DFT results

CO on the (111) surface of rhodium precovered with 11.9 oxygen atoms per nm², 1.01 nm² cell by rev-vdW-DF2 → shortest bond from adsorbate C to surface Rh 1.86 Å, C-O bond length within the adsorbate 1.15 Å